Q: What does vdW-DF-cx give for CoCuAu2In2 (space group #12) (remark: doubtful: it includes the strain energy of another functional's geometry)?
A: The energy of mixing from CuAuIn and CoAuIn in the Imma structure is -34.37 meV/atom.